DFT results

Compound & Space group & Method & ΔH$_f$ [eV/atom] \\
\hline
trigonal Al$_5$Gd$_3$O$_{12}$ & P$\bar{3}$m1 & r2SCAN & -3.27 \\
Ga2SiTe5 & Cc & r²SCAN+rVV10 & -0.25 \\
monoclinic TiGa$_2$ZnO$_6$ & P2$_1$/c & r2SCAN & -2.34 \\
tetragonal BeCu$_3$Te$_4$ & I$\bar{4}$2m & r²SCAN+rVV10 & -0.12 \\
triclinic ordered Sn$_{0.7}$Ge$_{0.3}$ & P$\bar{1}$ & r2SCAN & 0.03 \\
orthorhombic Ta$_2$ON$_2$ & Pbca & r2SCAN & -1.79 \\
rhombohedral Bi$_4$Zn$_3$NiSc & R3m & r²SCAN+rVV10 & -0.09 \\
rhombohedral TiGeO$_3$ & R$\bar{3}$ & r²SCAN+U+rVV10 & -2.45 \\
Zr3O & R-3c & r2SCAN & -1.52 \\
tetragonal GaZnMn$_2$Ge$_2$ & P4mm & r2SCAN & -0.10 \\
orthorhombic ordered Ba$_{0.5}$Sr$_{0.5}$ZrO$_3$ & Imm2 & r2SCAN & -3.58 \\
tetragonal In$_5$CuSr & I$\bar{4}$m2 & r2SCAN & -0.28 \\